First-principles data

## Ge1 Si2 [Imm2, No. 44], pressure: 1 GPa
GFN1-xTB (tight binding) results
remark: without LO-TO splitting
highest-frequency Γ mode without LO–TO splitting: 444 1/cm